Computed values

monoclinic lutetium digermanate [No. 12] by HSE06 hybrid DFT → magnetization M 0.00 μ_B/atom